DFT results

Calculations on the (1 1 0) face of zinc-blende BeO (film 10.8 angstroms in thickness) with HSE06 yield a surface energy σ of 1.52 J/m².